DFT results

- amorphous InGaZnO4, O atom (neighbours Ga at 1.97 Å (which has 5 O), Zn at 2.11 Å (5 O), In at 2.16 Å (5 O), In at 2.33 Å (4 O); 3.54 Å from the defect) at an O vacancy (charge 0; the missing O was bonded to 2 In, 1 Ga and 1 Zn; nearest metals In at 1.9 Å, Zn at 2.0 Å, Ga at 2.0 Å, In at 2.1 Å and Zn at 3.3 Å): r²SCAN ΔSCF (remark: not checked against measurements; a learned potential made the glass) E_B(O 1s) − ⟨E_B(O 1s, defect-free film)⟩ 0.29 eV